Simulation summary

At the r²SCAN+rVV10 level, HgGa₂Te₂ (#187) (remark: with spin-orbit coupling) shows an energy above competing phases of 74 meV/atom.
According to r2SCAN, GaSiPN₄ (#24) has a density of 4.42 g/cm³, an energy above competing phases of 102 meV/atom and a cohesive energy of 5.05 eV/atom.
When ScAlO3 (GdFeO3-type perovskite, Pnma) is measured, the bulk modulus is 218 GPa (isothermal, from high-pressure compression). At the r2SCAN level, ScAlO₃ (#160) shows a bulk modulus of 212 GPa.
According to r²SCAN+rVV10, In3Ir5S12 (C2/c) has a formation energy of -0.6 eV per atom.
According to r²SCAN+U, Fe₅O₇ (#216) has a shear modulus of 50 GPa and a Young's modulus of 134 GPa.
At the HSE06 level, Hg₂TaNbH₂S₄ (#156) shows a calculated band gap of 0.7 eV.
At the r²SCAN, for the best-conducting or the mean polarisation level, RbBa₃O₂ (#59) shows an energy of the lowest plasmon for the best-conducting or the mean polarisation of 2.51 eV.
At the PBEsol level, TiTa₃ (#160) shows a formation energy of 0.0 eV per atom.
At the r2SCAN level, MgZn4InAlO8 (P21/c) shows a density-of-states mass of the electrons of 0.31 mₑ, a density-of-states mass of the holes of 4.00 mₑ, an electrons' least distance to the next band, among the states near their edge of 0.76 eV, an electron mass in the lightest direction of 0.27 mₑ, an electron mass in the heaviest direction of 0.49 mₑ and a distance from the electrons' edge to the other spin's of 0.00 eV.
According to r²SCAN+rVV10, GaAlSe₃ (#164) has a magnetic moment of 0.0 μB per atom.
At the r2SCAN level, BaLa2TiO6 (Pc) shows a density of 6.17 g/cm³, an energy above competing phases of 85 meV/atom and a cohesive energy of 6.62 eV/atom.
According to r2SCAN, Cu₂Ag₆Zn₃Si₂ (#217) has a shear modulus of 39 GPa and a Young's modulus of 105 GPa.